First-principles data

F6NiRh in R-3, #148 / HSE06 hybrid DFT / net spin moment: 0.38 μB/atom
F6FeFr in R-3m, #166 / HSE06 hybrid DFT / net spin moment: 0.38 μB/atom
Co2AlSi in P4/mmm / r2SCAN meta-GGA / net spin moment: 0.31 μB/atom
Co2PSiY in I4mm, #107 / rev-vdW-DF2 / net spin moment: 0.12 μB/atom